Computed values

We ran HSE06+D3(BJ) on Sn2Pt2S6TeSe [Cm] (remark: doubtful: it includes the strain energy of another functional's geometry) and found that its energy of mixing from SnPtS3Se and SnPtS3Te in the P3m1 structure is -0.183 meV/atom.